[r2SCAN] O vacancy near the amorphous Al2O3/amorphous SiO2 interface, at a depth of 1.2 Å in amorphous Al2O3 from interface 1 (remark: one site in one model; a metastable level in HSE06; the same calculation in HSE06 missed its lab check): thermodynamic transition level ε(+1/0) relative to the valence band maximum of amorphous Al2O3 = 2.63 eV